Computed values

## MgPd2Pb (Fm-3m)
r²SCAN results
occupied Pd d-state mismatch relative to copper: 0.14 eV